Computed values

FeCoNi (P3m1), (11-20) facet, 4.9 Å thick layer / SevenNet-0 (machine-learned potential) / surface formation energy: 2.1 J/m^2
CoNiSi₄ (I4₁/amd), (110) facet, 7.6 Å thick layer / SevenNet-l3i5 (machine-learned potential) / surface formation energy: 1.4 J/m^2
Ag₄BrCl₃ (Pm-3m) / DFT (PBE) / relative permittivity εr (electronic contribution, averaged over directions): 5.167 / n_avg (long-wavelength limit, mean over directions): 2.273 / optical anisotropy Δn (ne − no): 0.000
Zn₂InAl₃O₈ (Cm), Cu at the Zn position (Cu_{Zn}) (site 2 of 2), on 1 of 4 sublattice sites / r2SCAN+D3(BJ)-ATM / total magnetic moment per cell: 1 μ_B / largest on-site spin moment: 0.663 μ_B
CuAl₃ (C2/m), (010) facet, 9.8 Å thick layer / DFT (r2SCAN) / computed bandgap energy: 0.0 eV
ScInN₂ (I4₁/amd) / PW91 / heat of formation: -1.0 eV per atom
Ti₃Cr₃S (Cm), (010) facet, 7.6 Å thick layer / DFT-LDA (remark: doubtful) / mean nearest-neighbor separation: 2.262 Å / film thickness (nucleus to nucleus): 6.626 Å / shortest interatomic contact: 2.112 Å
ZrSeTe (P3m1), sheet, 1 layer / PBE+D3(BJ) / electronic density of states near the Fermi level (within about 0.2 eV): 0.267 states/eV per atom
TiMo (Cmmm), (010) facet, 9.3 Å thick layer / DFT-LDA / E_vac − EF: 4.9 eV
Zn₃CdO₄ (Pm-3m) / optB88-vdW / Debye temperature (elastic): 463.6 K
Pd4GeSi (P-6) / DFT (PBE) / V/N: 15 A^3/atom
Al₃As₂PO₁₂ (C2) / DFT (PBE) / average distance from As to its 4 nearest neighbors: 1.705 Å / average distance from P to its 4 nearest neighbors: 1.540 Å